Task: estimate the r2SCAN+rVV10 result for zinc-blende ZnS [F-43m].
Answer: magnetic moment 0.0 μB per atom